Simulation summary

tetragonal Tl₂Ba₃O₆ in I4/mmm
functional: r²SCAN
net magnetization: 0.00 Bohr magnetons per atom

Sb2AsS2 in C2/m, (20-1) surface
functional: r2SCAN+D4
surface energy per unit area: 0.24 J m-2

Ag2HgGeTe2Se2 in C2
functional: r2SCAN+rVV10
ρ: 6.50 g/cc
energy relative to competing phases: 36 meV per atom
cohesive energy of the solid: 2.84 eV/atom

sphene (calcium titanium silicate) in C2/c
functional: PBE0
heat of formation: -3.20 eV/atom
measured: CaTiSiO5 (sphene): formation enthalpy = -2603.3 kJ/mol (298 K)

monoclinic MnTi₂O₆ in C2/m
functional: Boltzmann equation in r2SCAN+U
remark: without scattering by spins
κ_lat anisotropy ratio (max/min) at 300 K from BTE calculations using r2SCAN with a Hubbard U correction: 2.01
κ_lat along the lowest-conductivity axis (T = 300 K, BTE, r²SCAN+U): 9.37 W m⁻¹ K⁻¹
κ_l,avg at T = 300 K from r²SCAN+U: 14.31 W m⁻¹ K⁻¹

rhombohedral Mg₄VO₅ in R-3m
functional: r2SCANh
net magnetization: 0.00 Bohr magnetons per atom

triclinic Ba₂Co(SO₃)₃ in P-1
functional: r2SCAN+U
net magnetization: 0.00 Bohr magnetons per atom

monoclinic Sr₂BeO₃ in C2/c
functional: r²SCAN
heat of formation: -2.90 eV/atom

rhombohedral Ti₄MoC₅ in R-3m
functional: phonons alone in r2SCAN, at 300 K
electron λ_mfp (300 K, r2SCAN, any SOC correction applied): 6.8 nm
resistivity due to phonon scattering at 300 K, calculated with the r2SCAN functional and any correction for spin-orbit interaction: 37.63 μΩ-cm

cubic Co₂FeGa in Fm-3m
functional: Meep, on r2SCAN
dense-line contrast of the mask: 97.5 %
reticle-induced offset in best focus between two pitches: 6.2 nm

ZnTiNb2O8 in C2/c
functional: HSE06
calculated band-gap energy: 4.51 eV

SrYScTe4 in Pnma
functional: HSE06
calculated band-gap energy: 1.23 eV

DyInO3 in Pnma
functional: HSE06
heat of formation: -2.62 eV/atom

hexagonal KZnAs in P-6m2
functional: r2SCAN+rVV10
heat of formation: -0.58 eV/atom

trigonal Mg₂ZnO₃ in P-3m1
functional: Boltzmann equation in r2SCAN
ratio of coherence conductivity κ_c to total lattice thermal conductivity κ_L at 300 K (BTE with the r2SCAN functional): 3.97 %
r2SCAN Boltzmann-transport lattice thermal conductivity anisotropy (highest/lowest direction) at 300 K: 1.60
lattice thermal conductivity along the least conductive direction at 300 K (BTE, r2SCAN): 8.92 W m⁻¹ K⁻¹
average relative linewidth ⟨Γ/ω⟩ at 300 K from the r2SCAN phonon Boltzmann equation: 1.92 %
κ_l,avg at T = 300 K (r²SCAN): 12.5 W m⁻¹ K⁻¹

CuAu-ordered GaAlAs2 in P-4m2
functional: HSEsol
net magnetization: 0.00 Bohr magnetons per atom